Calculated properties

With r²SCAN+rVV10, we obtain for a surface O atom (bonded to 2 Hf; level with the adsorbate-free surface's top heavy atom) beside reacted Cl2 (split into Cl (on Hf) and Cl (on O)) on HfO2(001) (monoclinic, clean surface) (at a coverage of 0.95/nm²) (remark: the surface is metastable, as it has a lower form; other products may be lower) a shortest O–Hf bond length of 1.96 Å and a d_max(O–Hf) of 1.97 Å.